First-principles data

r²SCAN run on Ti3GeN2 (space group #194), Al as a dilute alloying solute finished: heat of solution of aluminum on the nitrogen sublattice = 5.47 eV, ΔH_sol(Al on N site) at saturation = 6.24 eV, volume change per Al atom substituting for N = 15.7 Å3